Q: What does r²SCAN+U give for perovskite NiNaF3?
A: The n-type DOS effective mass is 9.8 mₑ, the conduction band effective density of states Nc at 300 K is 7.7e+20 cm⁻³, the splitting between the lowest CB and the next like-spin CB is 0.00 eV, the effective mass (holes) is 6.4 mₑ, the density of states effective mass of holes is 7.1 mₑ and the NV (300 K) is 4.8e+20 cm⁻³.

Q: What does r²SCAN+rVV10 give for Sr3SnN in Cmmm?
A: The plasma frequency ωp is 1.09 eV, the rms electron group velocity at EF is 4.14 ×10⁵ m/s, the electrical resistivity times electron MFP is 173 ×10⁻¹⁶ Ω m², the lowest free-carrier plasma energy is 1.02 eV, the maximum plasma frequency is 1.14 eV and the product of resistivity and electron mean free path along the most favourable axis is 160 ×10⁻¹⁶ Ω m².

Task: estimate the r²SCAN shifted to the HSE06 gap result for YSiO in R-3m.
Answer: computed absorption onset relative to the band gap 0.57 eV, energy at which direct absorption first reaches 10 per micrometre 2.30 eV, direct absorption coefficient at 589 nm 2.8 per μm and maximum theoretical PV efficiency for a 0.5-micrometer-thick absorber (direct absorption only) 17.2 %

Q: What does r²SCAN give for monoclinic PtIr2Rh8 in C2/m?
A: The mean Bader atomic volume of rhodium is 13.5 Å3, the mean Bader atomic volume of iridium is 14.9 Å3 and the mean Bader atomic volume of platinum is 15.9 Å3.

Task: estimate the r²SCAN result for hexagonal Sn3Rh9Y3B2 in P-62m.
Answer: product of resistivity and electron mean free path along the least favourable axis 43.0 ×10⁻¹⁶ Ω m²

Task: estimate the r²SCAN result for orthorhombic ordered Hf0.5Zr0.5AsSe in Imm2.
Answer: As–As nearest-neighbor distance 2.48 Å, first-neighbor distance r(Hf–Se) 2.71 Å and first-neighbor distance r(Zr–Se) 2.74 Å

Task: estimate the r²SCAN result for tetragonal Al2Pd3 in I4/mmm.
Answer: second-order elastic constant C11 200 GPa, second-order elastic constant C12 168 GPa, second-order elastic constant C13 138 GPa, second-order elastic constant C33 236 GPa, second-order elastic constant C44 85.9 GPa and second-order elastic constant C66 88.4 GPa

Q: What does r²SCAN give for hexagonal Sn2CuHf6 in P-62m?
A: The number of 5p electrons per tin atom in filled states is 3.0 and the EF-referenced center of mass of the occupied Sn 5p partial DOS is -2.86 eV.

Task: estimate the r²SCAN result for MgZn2As2 in P-3m1.
Answer: n-type DOS effective mass 0.69 mₑ, conduction band effective density of states Nc at 300 K 1.4e+19 cm⁻³, E_CB2 − E_CB1 1.23 eV, effective mass (holes) 0.76 mₑ, density of states effective mass of holes 1.4 mₑ and NV (300 K) 4.2e+19 cm⁻³

Task: estimate the r²SCAN result for triclinic W2ScCuO8 in P-1.
Answer: number of 2p electrons per oxygen atom in filled states 4.9 and occupied O 2p band center relative to the valence band maximum -5.08 eV

Q: What does r²SCAN give for tetragonal AgF2 in I4/mcm?
A: The formation energy from the elements is -1.31 eV/atom.
Measurements on AgF2 (Pbca) find a formation enthalpy of -354 kJ/mol, or -1.22 eV/atom (298.15 K).

Q: What does HSE give for triclinic IrBiAc2O8 in P-1?
A: The computed smallest direct gap is 2.23 eV.

Task: estimate the HSE result for KHC4O4F2 in Pbcm.
Answer: computed smallest direct gap 4.40 eV and computed Eg^SOC 4.38 eV

Task: estimate the r²SCAN+rVV10 result for orthorhombic PaLiKTe3 in Cmcm.
Answer: occupied Te 5s band center relative to the valence band maximum -10.74 eV, number of 5p electrons per tellurium atom in filled states 4.6 and occupied Te 5p band center relative to the valence band maximum -2.32 eV

Task: estimate the r²SCAN result for rhombohedral In2AgSr in R-3m.
Answer: spectral width of the hyperbolic regime 0.00 eV and average interband dielectric loss factor ε″ over the 800–2500 nm band 27

Task: estimate the r²SCAN result for cubic Ir2Gd2O7 in Fd-3m.
Answer: number of 5d electrons per gadolinium atom in filled states 1.1, EF-referenced center of mass of the occupied Gd 5d partial DOS -4.73 eV, number of 4f electrons per gadolinium atom in filled states 7.1, EF-referenced center of mass of the occupied Gd 4f partial DOS -4.01 eV, number of 5d electrons per iridium atom in filled states 6.7 and EF-referenced center of mass of the occupied Ir 5d partial DOS -3.23 eV

Task: estimate the r²SCAN result for hexagonal GaV4C3 in P63/mmc.
Answer: shear modulus 174 GPa, Young's modulus 420 GPa, Poisson coefficient 0.20, D_calc 6.22 g cm⁻³, bulk modulus under hydrostatic loading 237 GPa and Ranganathan–Ostoja-Starzewski anisotropy index 0.03

Q: What does r²SCAN give for tetragonal Sn4GaAg3Ba2 in P-4m2?
A: The first-neighbor distance r(Ag–Sn) is 2.77 Å, the first-neighbor distance r(Ga–Sn) is 2.83 Å and the first-neighbor distance r(Ba–Sn) is 3.62 Å.

Task: estimate the r²SCAN result for orthorhombic Y8Si11 in Imm2.
Answer: plasma frequency ωp 2.61 eV, rms electron group velocity at EF 3.81 ×10⁵ m/s, electrical resistivity times electron MFP 29.5 ×10⁻¹⁶ Ω m², lowest free-carrier plasma energy 1.86 eV, maximum plasma frequency 3.36 eV and product of resistivity and electron mean free path along the most favourable axis 18.2 ×10⁻¹⁶ Ω m²

Task: estimate the r²SCAN result for rhombohedral Nb3ScMg4N8 in R-3m.
Answer: partial DOS of Sc 3d states at EF per eV and Sc atom 0.099, partial DOS of Nb 4d states at EF per eV and Nb atom 0.76 and partial DOS of N 2p states at EF per eV and N atom 0.13

Q: What does r²SCAN give for orthorhombic ZnPtRhSr2 in Imm2?
A: The spectral width of the hyperbolic regime is 0.00 eV and the average interband dielectric loss factor ε″ over the 800–2500 nm band is 22.

Q: What does r²SCAN give for orthorhombic IrY2 in Pnma?
A: The Re(ε) at 633 nm is 1.4 and the ε″(633 nm) is 16.

Task: estimate the r²SCAN result for monoclinic NpCr2Li3S6 in C2/m.
Answer: first-neighbor distance r(Cr–S) 2.45 Å, first-neighbor distance r(Li–S) 2.48 Å and first-neighbor distance r(Np–S) 2.73 Å

Q: What does r²SCAN+U give for LiNi(CO3)(SO4) in P21?
A: The first-neighbor distance r(C–O) is 1.23 Å, the first-neighbor distance r(S–O) is 1.46 Å, the first-neighbor distance r(Li–O) is 1.93 Å and the first-neighbor distance r(Ni–O) is 1.96 Å.